Calculated properties

When B4PAsSb2 (No. 160) (uniaxial strain ∥ [11-20]: +1%) is calculated with hybrid DFT (HSE06), the calculated band gap is 1.01 eV.